Crystal & System & Functional & Remark & Insertion energy of the intact molecule from the gas phase to a site beside the bond in the empty glass [eV] \\
\hline
hydrogenated amorphous silicon, with 10% H (modelled as H12Si108) & reaction Si-H + H2S → Si-SH + H2 of one molecule with one Si-H bond, at one 1.5 Å bond picked for a low product, with the attacked Si bonded to 1 H and 3 Si, and the leaving H to 1 Si & r2SCAN on r2SCAN+rVV10 geometries & not checked against measurements; a learned potential made the glass; other bonds change too; some cells of the glass have a lower form & 0.02 \\
Si$_{52}$N$_{56}$H$_{16}$ model of Si-rich a-SiN:H with 13% hydrogen content & reaction Si-N + HCl → Si-Cl + H-N of one molecule with one Si-N bond, at one 1.71 Å bond picked as typical, with the attacked Si bonded to 4 N, and the leaving N to 3 Si at angles of 105° and 117° to the bond & rev-vdW-DF2 on r2SCAN+rVV10 geometries & not checked against measurements; the glass is a bond-switching model & -0.01 \\
amorphous Si4O5N2 & reaction Si-N + HBr → Si-Br + H-N of one molecule with one Si-N bond, at one 1.75 Å bond picked for a low transition state, with the attacked Si bonded to 2 O and 2 N, and the leaving N to 3 Si at angles of 115° and 129° to the bond & r2SCAN on r2SCAN+rVV10 geometries & not checked against measurements; a learned potential made the glass & -0.10 \\
amorphous SiO_x (x = 1.75) in a supercell of composition Si$_{40}$O$_{70}$ & reaction Si-O + HCl → Si-Cl + H-O of one molecule with one Si-O bond, at one 1.64 Å bond picked for a low product, with the attacked Si bonded to 3 O and 1 Si, and the leaving O to 2 Si at an angle of 139° to the bond & r2SCAN on r2SCAN+rVV10 geometries & not checked against measurements; the glass is a bond-switching model & 0.94 \\